Calculated properties

HSE gives Al5Ni3Be4O16 in P1, no. 1 (remark: the magnetic order is undecided) a maximum local magnetic moment of 0.91 μB, a saturation magnetization of 0.15 T and a lowest energy among non-FM spin configurations, referenced to FM of 0.0 meV per magnetic atom.

r2SCAN+rVV10 gives InFeBiTe4 in Pc, no. 7 a maximum local magnetic moment of 3.27 μB and a lowest energy among non-FM spin configurations, referenced to FM of -163 meV per magnetic atom.

r²SCAN predicts that Ag2Cr5V3 in P4/nmm, no. 129 (remark: the magnetic order is undecided) has a maximum local magnetic moment of 3.09 μB, a saturation magnetization of 0.10 T and a magnitude of the spin polarisation of the Fermi-level density of states of 2 %.

r²SCAN gives TaAl2CaS6 in P2/m, no. 10 a maximum local magnetic moment of 0.38 μB, a saturation magnetization of 0.00 T and a lowest energy among non-FM spin configurations, referenced to FM of -13 meV per magnetic atom.

r2SCAN+rVV10 predicts that CrMn2SbS6 in P-3m1, no. 164 has a maximum local magnetic moment of 3.37 μB, a saturation magnetization of 0.56 T, a magnitude of the spin polarisation of the Fermi-level density of states of 82 % and a lowest energy among non-FM spin configurations, referenced to FM of 16 meV per magnetic atom.

r²SCAN gives Pt5NiSb in P4/mmm, no. 123 a maximum local magnetic moment of 1.21 μB, a saturation magnetization of 0.00 T, a magnitude of the spin polarisation of the Fermi-level density of states of 0.00 % and a lowest energy among non-FM spin configurations, referenced to FM of -71 meV per magnetic atom.

r²SCAN gives In2IrO5 in Pc a maximum local magnetic moment of 0.29 μB, a saturation magnetization of 0.01 T, a magnitude of the spin polarisation of the Fermi-level density of states of 46 % and a lowest energy among non-FM spin configurations, referenced to FM of -6 meV per magnetic atom.

r²SCAN predicts that Mg3Co3In4 in Im-3m (remark: the magnetic order is undecided) has a maximum local magnetic moment of 1.55 μB, a saturation magnetization of 0.00 T, a magnitude of the spin polarisation of the Fermi-level density of states of 0.00 % and a lowest energy among non-FM spin configurations, referenced to FM of -2 meV per magnetic atom.

r²SCAN predicts that Sc3Ge in Pnma, no. 62 has a maximum local magnetic moment of 0.35 μB, a saturation magnetization of 0.00 T, a magnitude of the spin polarisation of the Fermi-level density of states of 0.00 % and a lowest energy among non-FM spin configurations, referenced to FM of -4 meV per magnetic atom.

r2SCAN+rVV10 predicts that Ni2CoTiSb4 in P4/mmm, no. 123 (remark: the magnetic order is undecided) has a maximum local magnetic moment of 1.18 μB, a saturation magnetization of 0.07 T, a magnitude of the spin polarisation of the Fermi-level density of states of 9 % and a lowest energy among non-FM spin configurations, referenced to FM of 0.0 meV per magnetic atom.

r²SCAN gives Hf3CrN3 in P4/mmm, no. 123 a maximum local magnetic moment of 1.59 μB, a saturation magnetization of 0.00 T, a magnitude of the spin polarisation of the Fermi-level density of states of 0.00 % and a lowest energy among non-FM spin configurations, referenced to FM of -8 meV per magnetic atom.

r²SCAN predicts that Al4FeZr in P4/nmm, no. 129 has a maximum local magnetic moment of 2.56 μB, a saturation magnetization of 0.00 T, a magnitude of the spin polarisation of the Fermi-level density of states of 0.00 % and a lowest energy among non-FM spin configurations, referenced to FM of -5 meV per magnetic atom.

r2SCAN+rVV10 predicts that Ni3VP3 in Pmmn, no. 59 has a maximum local magnetic moment of 0.98 μB, a saturation magnetization of 0.00 T and a magnitude of the spin polarisation of the Fermi-level density of states of 0.00 %.

r²SCAN gives Fe6Mn2H in Fm-3m, no. 225 a maximum local magnetic moment of 3.84 μB, a saturation magnetization of 0.59 T, a magnitude of the spin polarisation of the Fermi-level density of states of 84 % and a lowest energy among non-FM spin configurations, referenced to FM of -41 meV per magnetic atom.

r2SCAN+U predicts that VRu2O6 in P2_1/c, no. 14 (remark: the magnetic order is undecided) has a maximum local magnetic moment of 0.88 μB, a saturation magnetization of 0.06 T, a magnitude of the spin polarisation of the Fermi-level density of states of 13 % and a lowest energy among non-FM spin configurations, referenced to FM of -18 meV per magnetic atom.

r2SCAN+rVV10 predicts that Zn3Co2Sb4 in P2_1, no. 4 has a maximum local magnetic moment of 0.95 μB, a saturation magnetization of 0.00 T and a magnitude of the spin polarisation of the Fermi-level density of states of 0.00 %.